Computed values

InGaTe2 (I4/mcm), (101) surface, 13.0 Å film
functional: MGGAC
EA: 4.07 eV

CuCo4Sc5(110) slab (P4/mmm), film thickness 8.7 Å
functional: HSE12s
computed bandgap: 0.00 eV

In2Ni5Co (I4/mmm)
functional: SevenNet-0 (machine-learned potential)
Hill shear modulus: 50.59 GPa
isotropic Young's modulus in the Voigt–Reuss–Hill (VRH) scheme: 137.1 GPa
highest phonon frequency at q = 0 for the cell used in the calculation: 251.2 1/cm
enthalpy of mixing ΔH_mix from the Pm-3m end members Ni3In and Co3In: 4.981 meV per atom
Poisson's ratio (Voigt–Reuss–Hill average): 0.355
aggregate compressional wave velocity VP: 4.931 km/s

Pd3S2 (R32), (10-11) surface, 8.7 Å film
functional: DFT-PBEsol
vacuum work function: 4.86 eV

Au7Pd2Ca3 (C2/m)
functional: DFT-r2SCAN
a: 9.568 Å
length of lattice vector b: 5.527 Å
length of lattice vector c: 9.738 Å
ρ: 11.68 g/cm3
average nearest-neighbor distance ⟨dNN⟩: 2.860 Å
β (conventional cell): 109.1 °

Al2GeTe (I-42d)
functional: DFT-r2SCAN
computed Eg (direct): 1.363 eV

Cd4ZnTe5 (I-4), (100) surface, 5.1 Å film
functional: r2SCAN+D4
remark: doubtful: it includes the strain energy of another functional's geometry
γ_surf: 0.49 J/m²

Sc2TiZnN (P4/mmm), neutral N interstitial, 30-atom cell
functional: DFT-PBEsol
mean density of states in a window of roughly ±0.4 eV centred on EF: 0.531 states/eV per atom

Bi2RbBr7(010) slab (P-1), film thickness 9.1 Å
functional: DFT-PBEsol
γ_surf: 0.04 J/m²

V5Cs2O13 (I4mm), neutral vacant O site (site 1 of 4), calculated in a cell of 40 atoms
functional: r2SCAN+rVV10
computed maximum gap around the Fermi energy: 1.701 eV
computed HOMO-LUMO energy gap ΔEHL: 0.000 eV

ZnPdLaGe2 (I-4m2)
functional: DFT-PBEsol
mean density of states in a window of roughly ±0.4 eV centred on EF: 0.256 states/eV per atom

Cu3ZnAu12 (Im-3m)
functional: DFT-PBEsol
mean density of states in a window of roughly ±0.4 eV centred on EF: 0.282 states/eV per atom
enthalpy of mixing ΔH_mix from the Pm-3m end members Au3Cu and Au3Zn: -3.312 meV per atom

Sr8AuAs5 (I-4), neutral Au-on-As antisite (site 1 of 2), 28-atom cell
functional: DFT-r2SCAN
avg. 1NN radial relaxation around the defect (+ outward, − inward): 0.142 Å
greatest distance moved by any host atom: 0.158 Å

RhAsS (P2_13)
functional: sX-LDA
computed bandgap: 1.70 eV
experiment: RhAsS (phase not stated): band gap = 1.2 eV

Mo4BSi (P4/mcc), (110) surface, 8.1 Å film
functional: HSE12s
computed bandgap: 0.00 eV

rock-salt GaN (Fm-3m), vanadium at the Ga position, 1 of 16 replaced
functional: DFT-r2SCAN
total magnetic moment per cell: 1.987 μB
maximum atom-resolved spin moment: 1.706 μB

TaNa2CsS4 (I-42m)
functional: DFT (LDA)
remark: doubtful
orientationally averaged effective hole mass (harmonic average): 2.175 mₑ

Zn6IrCa2(0001) slab (P-3m1), film thickness 6.0 Å
functional: optPBE-vdW
remark: doubtful
mean density of states in a window of roughly ±0.2 eV centred on EF: 0.563 states/eV per atom

Sc4BiTe3 (I4/mmm), Mn substituting for Bi, 1 in 4
functional: DFT-PBEsol
energy of substitution: 1.96 eV

NbSn2Se5S (Cm)
functional: r2SCAN+D3(BJ)-ATM
computed bandgap: 0.00 eV

InAg2Se2S (Cc), Cd at the In position, 1 of 6 replaced
functional: DFT-HSE06
mean density of states in a window of roughly ±0.4 eV centred on EF: 0.486 states/eV per atom

Al2NiRu2Nb(010) slab (Amm2), film thickness 6.3 Å
functional: DFT (LDA)
mean density of states in a window of roughly ±0.2 eV centred on EF: 0.735 states/eV per atom

In2AuBaGe(100) slab (I4mm), film thickness 9.3 Å
functional: HSEsol
remark: doubtful: it includes the strain energy of another functional's geometry
γ_surf: 0.79 J/m²

Al2Hg2AuAg3Sc8 (Cm)
functional: PET-MAD-S 1.6 (machine-learned potential)
volume per atom: 20.2 Å3/atom

TiAl2 (P63/mmc), neutral Ti vacancy, 36-atom cell, Ti-rich
functional: DFT-HSE06
remark: doubtful: it includes the strain energy of another functional's geometry
formation energy: 3.24 eV

CdAt2 (R-3m), nanosheet, 1-layer
functional: rVV10
remark: doubtful
me*: 0.20 mₑ

VCoO4(100) slab (C2/m), film thickness 11.0 Å
functional: DFT (LDA)
valence band maximum below the vacuum level: 7.70 eV

Fr2NbBr6 (Fm-3m), (110) surface, 3.8 Å film
functional: DFT-PBEsol
γ_surf: 0.11 J/m²

ScGe2TaO8 (I-4), Mo substituting for Ta, 1 in 4
functional: DFT-HSE06
computed maximum gap around the Fermi energy: 2.793 eV
computed HOMO-LUMO energy gap ΔEHL: 2.793 eV
total magnetic moment per cell: 1 μB
maximum atom-resolved spin moment: 0.693 μB

Ni7Sc3P4 (C2/m), Cu at the Ni position (site 2 of 4), 1 of 14 replaced
functional: DFT (LDA)
remark: doubtful: it includes the strain energy of another functional's geometry
energy of substitution: 0.65 eV

1T-SiTe2, Ag at the Si position, 1 of 9 replaced
functional: HSE06+D3(BJ)
mean density of states in a window of roughly ±0.4 eV centred on EF: 0.283 states/eV per atom

MnLiCsTe2 (I-4m2), Cu at the Mn position, 1 of 5 replaced
functional: DFT-PBEsol
remark: not the ground state
energy of substitution: 0.07 eV